optB86b-vdW on r²SCAN geometries run on IrO2 (P4_2/mnm), vacancy-mediated migration of beryllium, on Ir's site, paired with a vacancy of Ir, rich limits set by the pure elements or spontaneous vacancies, ignoring other compounds (remark: the same calculation in r2SCAN missed its lab check; a structure wasn't relaxed in its final electronic state; a lower path may be missing; diffusion in real samples may be far faster) finished: Ir-rich activation energy for diffusion via equilibrium vacancies = 6.66 eV, O-rich activation energy for diffusion via equilibrium vacancies = 3.82 eV
PBEsol on r²SCAN geometries run on Zr (P6_3/mmc), vacancy-mediated migration of potassium, on Zr's site, paired with a vacancy of Zr (remark: the same calculation in r2SCAN missed its lab check on differences between solutes) finished: E_a for diffusion, equilibrium c_v = 2.52 eV, activation energy for diffusion with a frozen-in vacancy concentration = 0.34 eV
RPBE on r²SCAN geometries run on TaN (P-6m2), vacancy-mediated migration of lanthanum, on Ta's site, paired with a vacancy of Ta, rich limits set by the pure elements or spontaneous vacancies, ignoring other compounds (remark: the same calculation in r2SCAN missed its lab check; may not be converged with the cell's size; a structure wasn't relaxed in its final electronic state; diffusion in real samples may be far faster) finished: Ta-rich activation energy for diffusion via equilibrium vacancies = 5.27 eV, N-rich activation energy for diffusion via equilibrium vacancies = 3.38 eV
PBEsol on r²SCAN geometries run on NiSi (Pnma), Ca migration by the vacancy mechanism, on Si's site, paired with a vacancy of Si, axes b < a < c, rich limits set by the pure elements or spontaneous vacancies, ignoring other compounds (remark: the same calculation in r2SCAN missed its lab check; an upper bound; diffusion in real samples may be far faster) finished: Ni-rich activation energy for diffusion via equilibrium vacancies = 1.64 eV, Si-rich activation energy for diffusion via equilibrium vacancies = 2.82 eV
optB86b-vdW on r²SCAN geometries run on WC (P-6m2), vacancy-mediated migration of potassium, on W's site, paired with a vacancy of W, rich limits set by the pure elements or spontaneous vacancies, ignoring other compounds (remark: the same calculation in r2SCAN missed its lab check; may not be converged with the cell's size; diffusion in real samples may be far faster) finished: W-rich activation energy for diffusion via equilibrium vacancies = 8.51 eV, C-rich activation energy for diffusion via equilibrium vacancies = 8.02 eV
PBEsol on r²SCAN geometries run on TiSi2 (Cmcm), vacancy-mediated migration of cadmium, on Si's site, paired with a vacancy of Si, axes a < c < b, rich limits set by the pure elements or spontaneous vacancies, ignoring other compounds (remark: the same calculation in r2SCAN missed its lab check; diffusion in real samples may be far faster) finished: Ti-rich activation energy for diffusion via equilibrium vacancies = 0.77 eV, Si-rich activation energy for diffusion via equilibrium vacancies = 1.78 eV
optB86b-vdW on r²SCAN geometries run on TiSi (Pnma), Zr migration by the vacancy mechanism, on Ti's site, paired with a vacancy of Ti, axes b < c < a, rich limits set by the pure elements or spontaneous vacancies, ignoring other compounds (remark: the same calculation in r2SCAN missed its lab check; diffusion in real samples may be far faster) finished: Ti-rich activation energy for diffusion via equilibrium vacancies = 6.62 eV, Si-rich activation energy for diffusion via equilibrium vacancies = 5.07 eV
r²SCAN run on NbSi2 (P6_222), vacancy-mediated migration of iridium, on Nb's site, paired with a vacancy of Nb, rich limits set by the pure elements or spontaneous vacancies, ignoring other compounds (remark: this method missed its lab check; an upper bound; diffusion in real samples may be far faster) finished: Nb-rich activation energy for diffusion via equilibrium vacancies = 8.53 eV, Si-rich activation energy for diffusion via equilibrium vacancies = 6.92 eV
PBEsol on r²SCAN geometries run on Ti5Si3 (P6_3/mcm), vacancy-mediated migration of iron, on Ti's site, paired with a vacancy of Ti, rich limits set by the pure elements or spontaneous vacancies, ignoring other compounds (remark: the same calculation in r2SCAN missed its lab check; a lower path may be missing; diffusion in real samples may be far faster) finished: Ti-rich activation energy for diffusion via equilibrium vacancies = 5.67 eV, Si-rich activation energy for diffusion via equilibrium vacancies = 4.33 eV
r²SCAN run on Nb4N3 (I4/mmm), vacancy-mediated migration of scandium, on Nb's site, paired with a vacancy of Nb, rich limits set by the pure elements or spontaneous vacancies, ignoring other compounds (remark: this method missed its lab check; diffusion in real samples may be far faster) finished: Nb-rich activation energy for diffusion via equilibrium vacancies = 5.31 eV, N-rich activation energy for diffusion via equilibrium vacancies = 3.68 eV
RPBE on r²SCAN geometries run on Al3Ni2 (P-3m1), vacancy-mediated migration of iron, on Al's site, paired with a vacancy of Al, rich limits set by the pure elements or spontaneous vacancies, ignoring other compounds (remark: the same calculation in r2SCAN missed its lab check; diffusion in real samples may be far faster) finished: Ni-rich activation energy for diffusion via equilibrium vacancies = 2.58 eV, Al-rich activation energy for diffusion via equilibrium vacancies = 3.58 eV
PBEsol on r²SCAN geometries run on VN (P-6m2), Ta migration by the vacancy mechanism, on V's site, paired with a vacancy of V, rich limits set by the pure elements or spontaneous vacancies, ignoring other compounds (remark: the same calculation in r2SCAN missed its lab check; diffusion in real samples may be far faster) finished: V-rich activation energy for diffusion via equilibrium vacancies = 7.40 eV, N-rich activation energy for diffusion via equilibrium vacancies = 4.64 eV
optB86b-vdW on r²SCAN geometries run on TiRu (Pm-3m), vacancy-mediated migration of hafnium, starting from Hf on Ru's site and a vacancy of Ru, whose lowest pair has Hf moved to Ti's site, rich limits set by the pure elements or spontaneous vacancies, ignoring other compounds (remark: the same calculation in r2SCAN missed its lab check; a structure wasn't relaxed in its final electronic state; may not be converged with the cell's size; an upper bound; diffusion in real samples may be far faster) finished: Ru-rich activation energy for diffusion via equilibrium vacancies = 6.30 eV, Ti-rich activation energy for diffusion via equilibrium vacancies = 4.77 eV
r²SCAN run on Os (P6_3/mmc), vacancy-mediated migration of silver, on Os's site, paired with a vacancy of Os (remark: this method missed its lab check on differences between solutes) finished: E_a for diffusion, equilibrium c_v = 5.88 eV, activation energy for diffusion with a frozen-in vacancy concentration = 2.61 eV
r²SCAN run on Mo3Si (Pm-3n), vacancy-mediated migration of manganese, on Mo's site, paired with a vacancy of Mo, rich limits set by the pure elements or spontaneous vacancies, ignoring other compounds (remark: this method missed its lab check; an upper bound; diffusion in real samples may be far faster) finished: Mo-rich activation energy for diffusion via equilibrium vacancies = 4.77 eV, Si-rich activation energy for diffusion via equilibrium vacancies = 4.33 eV
optB86b-vdW on r²SCAN geometries run on AlOs (Pm-3m), vacancy-mediated migration of iridium, on Al's site, paired with a vacancy of Al, rich limits set by the pure elements or spontaneous vacancies, ignoring other compounds (remark: the same calculation in r2SCAN missed its lab check; an upper bound; diffusion in real samples may be far faster) finished: Os-rich activation energy for diffusion via equilibrium vacancies = 5.47 eV, Al-rich activation energy for diffusion via equilibrium vacancies = 6.21 eV